CaLa₂Cu (space group No. 123); DFT-r2SCAN; product of resistivity and electron mean free path along the least favourable axis 26.5 ×10⁻¹⁶ Ω m²
Sc₂Hf₅Zr₅ (space group No. 12); DFT-r2SCAN; product of resistivity and electron mean free path along the least favourable axis 13.8 ×10⁻¹⁶ Ω m²
FeIr₂ (space group No. 63); DFT-r2SCAN; product of resistivity and electron mean free path along the least favourable axis 14.6 ×10⁻¹⁶ Ω m²
CoPd₂Te₆ (space group No. 162); r2SCAN+rVV10; product of resistivity and electron mean free path along the least favourable axis 25.4 ×10⁻¹⁶ Ω m²
BaBi2O5 (space group Cmcm); DFT-r2SCAN; product of resistivity and electron mean free path along the least favourable axis 945 ×10⁻¹⁶ Ω m²
YSeS (space group No. 14); DFT-r2SCAN; product of resistivity and electron mean free path along the least favourable axis 553 ×10⁻¹⁶ Ω m²
La2Ag4Zn5 (space group Fmmm); DFT-r2SCAN; product of resistivity and electron mean free path along the least favourable axis 24.4 ×10⁻¹⁶ Ω m²
YRhIr (space group No. 74); DFT-r2SCAN; product of resistivity and electron mean free path along the least favourable axis 22.1 ×10⁻¹⁶ Ω m²
Zr₂₀Ge₁₃ (space group No. 10); DFT-r2SCAN; product of resistivity and electron mean free path along the least favourable axis 43.8 ×10⁻¹⁶ Ω m²
Ca₂HfZrP₄ (space group No. 10); DFT-r2SCAN; product of resistivity and electron mean free path along the least favourable axis 96.4 ×10⁻¹⁶ Ω m²
Ni₂MnIrO₈ (space group No. 65); r2SCAN+U; product of resistivity and electron mean free path along the least favourable axis 39.0 ×10⁻¹⁶ Ω m²; spin polarisation of the current 17 %
Hf4Zn3Ga (space group Pmm2); DFT-r2SCAN; product of resistivity and electron mean free path along the least favourable axis 31.1 ×10⁻¹⁶ Ω m²
Mg₃Pd₄Bi (space group No. 166); DFT-r2SCAN; product of resistivity and electron mean free path along the least favourable axis 20.5 ×10⁻¹⁶ Ω m²
Sc₈GaAl₂ (space group No. 71); DFT-r2SCAN; product of resistivity and electron mean free path along the least favourable axis 75.7 ×10⁻¹⁶ Ω m²
Mg9In2Bi (space group P4/mmm); DFT-r2SCAN; product of resistivity and electron mean free path along the least favourable axis 14.3 ×10⁻¹⁶ Ω m²
Sr₂Ir₂Ge (space group No. 15); DFT-r2SCAN; product of resistivity and electron mean free path along the least favourable axis 142 ×10⁻¹⁶ Ω m²